DFT results

At the HSE06 hybrid DFT level, orthorhombic Ga4ZrLu3La2 in C222 shows a mean atomic volume of 25.9 Å3/atom.